{"compound": "the reaction HI* → H* + I* on Al-terminated Al3Ti(110)", "method": "r2SCAN+rVV10//rev-vdW-DF2", "remark": "not checked against measurements", "reaction energy (each species adsorbed separately) [eV]": -1.56}
{"compound": "W self-diffusion along the Σ13 (431)[-111] symmetric tilt grain boundary in bcc W", "method": "GGA-PBEsol", "remark": "the same calculation in r2SCAN missed its lab check", "migration barrier of the W vacancy (along [-111]) [eV]": 0.98, "migration barrier of the W vacancy (along [2-57]) [eV]": 0.98, "migration barrier of the W self-interstitial (along [-111]) [eV]": 0.65, "migration barrier of the W self-interstitial (along [2-57]) [eV]": 0.65}